Y3CSb [Cmcm]
functional: r2SCAN meta-GGA
states at the Fermi level per eV per atom of its element (Y 4d): 0.89
states at the Fermi level per eV per atom of its element (C 2p): 0.13
states at the Fermi level per eV per atom of its element (Sb 5s): 0.006
states at the Fermi level per eV per atom of its element (Sb 5p): 0.18

Ni2SbAs3 [Pm]
functional: r2SCAN meta-GGA
states at the Fermi level per eV per atom of its element (Ni 3d): 0.43
states at the Fermi level per eV per atom of its element (Sb 5s): 0.061
states at the Fermi level per eV per atom of its element (Sb 5p): 0.27
states at the Fermi level per eV per atom of its element (As 4s): 0.056
states at the Fermi level per eV per atom of its element (As 4p): 0.29